{"formula": "chlorinated monoclinic HfO2(-111) with 2.3 terminal and 6.9 bridging Cl per nm²", "case": "recoil ejection of HfCl from the surface, kick along the outward normal to the group HfCl as a whole with ligands that it shared with its neighbours, which has 6 Hf-O, 1 Hf-Cl and 1 Cl-Hf bonds to the surface and whose Hf lies 2.88 Å below the highest atom, 1.31 nm² cell at 0 K, one trajectory after a recoil of 15.58 eV, the departing fragment being the kicked atoms with any ligands that hung on them, less any that have broken away", "xc": "r²SCAN molecular dynamics", "remark": "may be off, as the trajectory didn't conserve energy well", "backward pull on the departing fragment at 344.68 fs [eV/Å]": 1.07, "backward pull on the departing fragment at 392.68 fs [eV/Å]": -1.23}
{"formula": "rearranged amorphous InGaZnO4 with OH, then modified by adding 5.2 HF per nm²", "case": "recoil ejection of Zn(OH2) from the surface, kick along the outward normal to the group Zn(OH2) as a whole, which has 2 Zn-O and 2 Zn-F bonds to the surface and whose Zn lies 2.09 Å below the highest atom, 1.16 nm² cell at 0 K, one trajectory after a recoil of 14.45 eV, the departing fragment being the kicked atoms with any ligands that hung on them, less any that have broken away", "xc": "r²SCAN molecular dynamics", "remark": "may be off, as the trajectory didn't conserve energy well; a learned potential made the glass", "backward pull on the departing fragment at 94.3 fs [eV/Å]": 1.75, "backward pull on the departing fragment at 126.86 fs [eV/Å]": 1.89, "backward pull on the departing fragment at 177.81 fs [eV/Å]": 0.85, "backward pull on the departing fragment at 235.62 fs [eV/Å]": -1.71}